First-principles data

Crystal & Space group & System & Method & Remark & Result \\
\hline
RuPtNi2Si8 & P-1 & Li on the Ni site, 1 in every 6 substituted & DFT (r2SCAN) & - & lattice constant a 3.974 Å; lattice constant b 6.806 Å; lattice constant c 6.735 Å; mean distance from the doped site to its 8 nearest neighbours 2.506 Å; change in volume per atom 1.567 % \\
Cs2SrZn2S4 & C2/m & (110) surface, 11.8 Å film & hybrid DFT (HSE06) & - & electron affinity 2.05 eV \\
IrNi & I41/amd & (001) surface, 5.6 Å thick film & DFT (LDA) & - & density of states within about 0.2 eV of the Fermi level 1.857 states/eV per atom \\
LaPt6Ga4 & P-6m2 & neutral La on the Ga site (9-fold site), calculated in a cell of 33 atoms & DFT-PBEsol & - & density of states within about 0.4 eV of the Fermi level 0.379 states/eV per atom \\
Mg2CdZn2Te5 & I-4m2 & (100) surface, 4.4 Å thick film & PET-OMAD-S (machine-learned potential) & - & surface energy 0.27 J/m2 \\
Fe2CoPd3 & P4/mmm & (101) surface, 10.3 Å film & DFT-PBEsol & - & work function 4.53 eV \\
Fe5CoPt4 & Pmmm & (110) surface, 6.5 Å thick film & optB88-vdW & - & density of states within about 0.2 eV of the Fermi level 0.972 states/eV per atom; spin polarisation near the Fermi level -59.85 %; largest spin moment on one atom 3.024 μB \\
Hf3ZrS2Se6 & - & neutral missing Hf atom (site 3 of 3) in a sheet, calculated in a cell of 36 atoms & hybrid DFT (HSE06) & doubtful & electron affinity 4.70 eV \\